quartz (SiO2) [P3_221, trigonal], oxygen-site bromine (Br_O), net spin 1 μB at charge 0 and 0 μB at charge -1 / HISS (remark: this method missed its lab check) / acceptor ionization energy (-1/0): 6.60 eV / (-1/0) defect level below the bottom of the conduction band: 2.38 eV
surface step CCHCCHCH(C)O* + O* → CCHCCCH(C)O* + OH* on the (10-15) face of ruthenium / harmonic transition-state theory on RPBE//rev-vdW-DF2 / 200 °C forward rate constant per site at unit coverages, log10(k/s⁻¹): -4.5 / 300 °C forward rate constant per site at unit coverages, log10(k/s⁻¹): -1.3 / 400 °C forward rate constant per site at unit coverages, log10(k/s⁻¹): 1.0 / 300 °C reverse rate constant per site at unit coverages, log10(k/s⁻¹): 2.8
five-coordinate site of α-AlF3(01-12), reaction Al(N2H4)* + 3 F* → Al vacancy + AlF3(N2H4)(g) at a top Al atom (originally bonded to 5 F), 1.92 nm² cell / RPBE//r2SCAN+rVV10 (remark: not checked against measurements) / desorption energy of the etching product: 3.36 eV
H_i near the a-HfO2/a-In2O3 interface, 1.7 Å into the amorphous In2O3 from interface 2, bonded to 1 O at charge +1, bonded to 2 In at charge -1 / HSE06 (remark: one site in one model; one charge is only metastable; this method missed its lab check; includes rebonding) / ΔQ (+1/-1): 11.1 amu^½ Å
gaseous RhI(CO)2, name: dicarbonyliodorhodium / ωB97X-D3(BJ) / d(Rh–I): 2.533 Å / shortest Rh–C bond length (central atom to ligand): 1.803 Å / maximum Rh–C distance (central atom to ligand): 1.890 Å / C–Rh–C valence angle: 91 ° / θ_min(C–Rh–I): 94 ° / max. bond angle C-Rh-I: 175 °
layered hexagonal (held flat) ZnO with Mg on 16.7% of the cation sites, clamped to the wurtzite phase's (0001) plane at +2% biaxial strain, one quasi-random Zn40Mg8O48 cell / HSE06 on r2SCAN+rVV10 geometries (remark: not checked against measurements) / highest occupied eigenvalue with the wurtzite film's set to zero (anion alignment): 0.08 eV / lowest unoccupied eigenvalue with the wurtzite film's set to zero (anion alignment): 0.43 eV
added hydrogen atom in amorphous Ti35Al15N50, mean over cells, most stable site half filled in equilibrium with ideal H2 gas / RPBE on rescaled r2SCAN geometries (remark: not checked against measurements; a learned potential made the glass) / log₁₀(P_gas/1 bar) at T = 25 °C: -5.3 / log₁₀(P_gas/1 bar) at T = 100 °C: -2.9 / log₁₀(P_gas/1 bar) at T = 400 °C: 1.6
diamond (C), substitutional titanium (Ti_C), neutral / HSE06 (partly with r2SCAN force constants) + T-matrix (remark: not checked against measurements; from a small supercell, whose images affect the defect strongly) / frequency of resonant phonon scattering: 7.5 THz
amorphous InGaZnO4, Ga atom (bonded to 4 O; 2.65 Å from the defect) at an O vacancy (charge 0; the missing O was bonded to 1 In, 1 Ga and 2 Zn; nearest metals In at 1.7 Å, Zn at 1.9 Å, Zn at 2.1 Å, Ga at 2.6 Å and In at 3.3 Å) / LAK on r2SCAN geometries (remark: such values missed their lab check; a learned potential made the glass; the sign means little, as η is near 1) / ⁷¹Ga quadrupolar coupling constant C_Q: 22.8 MHz
amorphous In-Zn oxide (In:Zn = 5:1), In atom (bonded to 6 O; 2.56 Å from the defect) at interstitial H (charge -1; as a hydroxyl; nearest metals In at 2.4 Å, In at 2.6 Å, In at 2.6 Å, In at 2.9 Å and In at 3.0 Å) / r2SCAN (remark: such values missed their lab check, which had only other elements; a learned potential made the glass; it may ionize in a larger cell; metals trap two of the electrons, and in HSE06 such forms are almost never as stable as charge +1; includes a lasting rearrangement of the glass; the sign means little, as η is near 1) / ¹¹⁵In nuclear quadrupole coupling constant (C_Q): 172 MHz / quadrupolar asymmetry: 0.95
MoOI4/Mo(321) / rev-vdW-DF2 (remark: this method missed its lab check on binding energies; some starts fell apart, so it may be short-lived) / Gibbs adsorption energy within the harmonic approximation at 200 °C and 10 Pa: -7.01 eV / Gibbs adsorption energy within the harmonic approximation at 300 °C and 10 Pa: -6.72 eV / Gibbs adsorption energy within the harmonic approximation at 400 °C and 10 Pa: -6.43 eV
amorphous mixed oxide of indium, gallium and zinc in the atomic proportions 3:2:1, O atom (bonded to 2 In and 2 Ga; 3.41 Å from the defect) at an O vacancy holding one H (charge +1; as H on metal; the missing O was bonded to 2 In and 1 Zn; nearest metals In at 1.9 Å, Zn at 2.3 Å, In at 2.6 Å, Ga at 2.9 Å and Ga at 3.3 Å) / r2SCAN (remark: such values missed their lab check; a learned potential made the glass; includes a lasting rearrangement of the glass) / ¹⁷O quadrupole coupling C_Q (eQV_zz/h): -3.00 MHz / quadrupolar asymmetry: 0.69
gaseous nBu, name: butyl radical / ωB97M-V//ωB97X-D3(BJ) / contribution of carbon 2p atomic orbitals to the molecular orbital that loses an electron on vertical ionization: 88 % / contribution of hydrogen 1s atomic orbitals to the molecular orbital that loses an electron on vertical ionization: 11 % / root-mean-square radius of the orbital emptied on vertical ionisation: 1.4 Å
short-circuited TiN(111)/Pca2_1-Hf0.5Zr0.5O2(001)/TiN(111) heterostructure with each electrode terminated by its Ti plane, 8 cation planes thick, ordered alloy, rock-salt TiN strained to fit the film, abrupt single-domain model, polarization counted from cubic fluorite, with Ti in place of all the outermost cations at its top interface, polarized toward the top interface / RPBE on r2SCAN+rVV10 geometries (remark: not checked against measurements; sensitive to spin; the film became distorted at an interface) / out-of-plane electric field E_film (negative if opposed to the polarization P): -1.3 MV/cm
amorphous HfO2 with 6.7 OH per nm², reaction O-H* + B2H6 → O-B2H5* + H2, 1.19 nm² cell / ωB97M-V//r2SCAN+rVV10 (remark: not checked against measurements; one patch of a glass that a learned potential made; other bonds change too) / reaction energy before product desorption, relative to the separated reactants: -0.48 eV / reaction energy from the separated reactants to the separated products: -0.39 eV / E_des of the gaseous product: 0.09 eV
La,Sc-codoped polar orthorhombic (Pca2_1) Hf0.5Zr0.5O2 with La on 6.25% and Sc on 6.25% of the cation sites and compensating vacancies on 3.12% of the O sites, stress-free, one quasi-random Hf14Zr14La2Sc2O62 cell, single domain, axis 1 the long one and 3 along the polarization as counted from fluorite / r2SCAN+rVV10 (remark: not checked against measurements; the polar phase is strongly distorted) / C44: 71 GPa / C55: 58 GPa / C66: 90 GPa
gaseous WOI⁺, cation of: iodooxotungsten / ωB97M-V//ωB97X-D3(BJ) / lowest-energy spin multiplicity: 3
MnP-type NiSi [Pnma, orthorhombic] / PBEsol (remark: not checked against measurements) / product of bulk resistivity and electron mean free path for current along a, with constant mean free path: 10.8 ×10⁻¹⁶ Ω m² / (ρ₀λ)_b, constant mean free path: 12.9 ×10⁻¹⁶ Ω m² / ρλ along the c axis at constant λ: 14.6 ×10⁻¹⁶ Ω m² / ρλ averaged over directions at constant λ: 12.6 ×10⁻¹⁶ Ω m²
(0001) surface of β-Si3N4 with 6.0 NH2 nm⁻² and 6.0 NH nm⁻², etch step (*N)2SiF2 + CH2F2(g) → (*N)SiF3 + *N(CH2F) (CH2F2 breaking the Si-N back bond; once the site has reacted with 1 HF; the site also has a dative bond to *NH2), 1.50 nm² cell / r2SCAN+rVV10 / Bader charge of the reacting Si atom at the transition state: 3.30 e / Bader charge of the reacting N atom at the transition state: -2.14 e / Bader charge of the reacting C atom at the transition state: 0.79 e / Bader charge of the reacting F atom at the transition state: -0.81 e
amorphous Al2O3, reaction Al-O + H2 → Al-H + H-O of one molecule with one Al-O bond, at one 1.83 Å bond picked for a low transition state and for a low product, with the attacked Al bonded to 5 O, and the leaving O to 3 Al at angles of 118° and 148° to the bond / r2SCAN on r2SCAN+rVV10 geometries (remark: the same calculation in r2SCAN+rVV10 missed its lab check on reaction energies; a learned potential made the glass; other bonds change too; the search is unsure in glasses with a metal; includes a lasting rearrangement of the glass) / reaction energy relative to the gas-phase molecule and the pristine glass (negative = exothermic): 0.54 eV
reaction Ru(tmm)* → Ru* + tmm* on Al-terminated RuAl(100), tmm: trimethylenemethane / rev-vdW-DF2 (remark: this method puts whole depositions too far uphill) / ΔrE for separately adsorbed species: 0.10 eV
costibite (CoSbS), r2SCAN structure, axes a < b < c / PBEsol (remark: it has a gap, or nearly one, in some functional, so may be no metal) / average carrier speed at the Fermi level: 2.65 ×10⁵ m/s
Si(110), with one H on each top Si atom, after replacing 2.4 H per nm² by Cl, removal of one surface atom as SiCl(g), 1.25 nm² cell / HSE06//r2SCAN+rVV10 (remark: not checked against measurements; an upper bound) / removal energy at the easiest site found, with any ligands taken from the surface: 5.46 eV
Zn_i in amorphous SiO2, charge +1, Fermi level at mid-gap, mean over cells' lowest sites / r2SCAN+rVV10 on r2SCAN geometries (remark: not checked against measurements; a learned potential made the glass) / insertion energy relative to bulk Zn: 2.03 eV / E_sol (ref. free Zn atom): 0.34 eV